DFT results

PBEsol gives an isolated sheet of VMoS4 (uniaxial ΔL/L0 = +1.6% along the in-plane direction orthogonal to a shortest lattice vector) a vacuum work function of 6.0 eV.